Simulation summary

Q: What does r2SCAN+SOC give for copper-site germanium in CuAu-ordered copper indium disulfide (space group P-4m2) (1 in 8) (remark: doubtful: it includes the strain energy of another functional's geometry)?
A: The substitution energy is 2.69 eV.

Q: What does DFT-HSE06 give for Sn substituting for In in Cu5In (space group P-62m) (1 in 6)?
A: The substitution energy is 0.07 eV.

Task: estimate the DFT-PBEsol result for aluminum-site gallium in TiW2AlC2 (space group P63/mmc) (1 in 8).
Answer: substitution energy 0.17 eV

Task: estimate the DFT-PBEsol result for zirconium-site rhodium in dizirconium silicide (Zr2Si) (space group I4/mcm) (1 in 16).
Answer: substitution energy 0.69 eV